Simulation summary

Task: estimate the DFT-PBEsol result for Ni3IrSiGe (space group P-6m2).
Answer: formation energy -0.34 eV per atom

Q: What does vdW-DF-cx give for NbPtSe2Te2 (space group P-3m1) (remark: doubtful: it includes the strain energy of another functional's geometry)?
A: The formation energy is -0.39 eV per atom.

Task: estimate the rev-vdW-DF2 result for W2Se3Te (space group P-6m2).
Answer: formation energy -0.40 eV per atom

Q: What does DFT-HSE06 give for Cu3Ir2Mo3 (space group R32)?
A: The formation energy is 0.19 eV per atom.

Q: What does DFT-r2SCAN give for Ca3Y (space group Cmmm)?
A: The formation energy is 0.09 eV per atom.

Q: What does DFT-r2SCAN give for BiCs4AsO5 (space group Cm)?
A: The formation energy is -1.60 eV per atom.

Task: estimate the rVV10 result for C36H30Te6 (space group P-1).
Answer: formation energy 0.05 eV per atom

Task: estimate the rVV10 result for VNbS2Se2 (space group P-3m1).
Answer: formation energy -0.89 eV per atom

Task: estimate the SCAN+rVV10 result for Cu8Pb (space group I4/mmm) (remark: doubtful: it includes the strain energy of another functional's geometry).
Answer: formation energy 0.13 eV per atom

Q: What does DFT-PBEsol give for Ni3PtNb2 (space group Pmm2)?
A: The formation energy is -0.38 eV per atom.

Task: estimate the PET-OMat-S (machine-learned potential) result for AuCuGaAl (space group F-43m).
Answer: formation energy -0.08 eV per atom

Task: estimate the optPBE-vdW result for V2CrN (space group P63/mmc) (remark: doubtful: it includes the strain energy of another functional's geometry).
Answer: formation energy -0.52 eV per atom

Q: What does DFT-r2SCAN give for Al2AgAsSe2 (space group I-4m2)?
A: The formation energy is -0.68 eV per atom.

Task: estimate the HSE06+D3(BJ) result for Re3TaS5Te3 (space group P3m1) (remark: doubtful: it includes the strain energy of another functional's geometry).
Answer: formation energy -0.39 eV per atom

Task: estimate the DFT-PBEsol result for Al2Au3Sr (space group P6/mmm).
Answer: formation energy -0.59 eV per atom

Q: What does MACE-MPA-0 (machine-learned potential) give for Ta2Mg4O9 (space group P-3) (remark: doubtful)?
A: The formation energy is -2.80 eV per atom.

Q: What does rSCAN give for MgLi2Br4 (space group Cmmm) (remark: doubtful: it includes the strain energy of another functional's geometry)?
A: The formation energy is -1.84 eV per atom.

Q: What does MS1 give for Zr4S2Se5Te (space group P3m1) (remark: doubtful: it includes the strain energy of another functional's geometry)?
A: The formation energy is -1.40 eV per atom.

Q: What does PET-MAD-S 1.6+D3(BJ) (machine-learned potential) give for C2H8IN (space group C2/m)?
A: The formation energy is -0.30 eV per atom.

Q: What does SevenNet-0 (machine-learned potential) give for HgK2SiTe4 (space group P4_2/mcm) (P-42m ordering, 0% unlike pairs)?
A: The formation energy is -0.51 eV per atom.

Q: What does PET-MAD-S 1.6 (machine-learned potential) give for Ti2Ga2Y2N (space group I4/mmm)?
A: The formation energy is 0.04 eV per atom.

Q: What does DFT-r2SCAN give for RhNaS2 (space group R3m)?
A: The formation energy is -0.94 eV per atom.

Q: What does DFT-HSE06 give for LuAg2 (space group P6/mmm)?
A: The formation energy is -0.22 eV per atom.

Task: estimate the DFT-r2SCAN result for CdMg3O4 (space group Pmmm).
Answer: formation energy -2.50 eV per atom

Task: estimate the DFT-r2SCAN result for Au2RbCsSSe (space group Amm2).
Answer: formation energy -0.87 eV per atom

Q: What does DFT-r2SCAN give for AlCoPt (space group C2/m) (remark: doubtful)?
A: The formation energy is -0.63 eV per atom.

Q: What does DFT-r2SCAN give for GaAlNSb (space group P3m1)?
A: The formation energy is -0.14 eV per atom.

Task: estimate the DFT-PBEsol result for PtAgKF6 (space group P312).
Answer: formation energy -1.68 eV per atom

Q: What does DFT-r2SCAN give for AgNi6Ir (space group P4/mmm)?
A: The formation energy is 0.12 eV per atom.

Q: What does DFT-r2SCAN give for PbSiGe2 (space group Amm2)?
A: The formation energy is 0.19 eV per atom.

Q: What does PET-OMat-S (machine-learned potential) give for Sn3GeSi2 (space group C222)?
A: The formation energy is 0.11 eV per atom.

Q: What does DFT (LDA) give for Mg8RhU2 (space group P4/mmm) (remark: doubtful: it includes the strain energy of another functional's geometry)?
A: The formation energy is 0.42 eV per atom.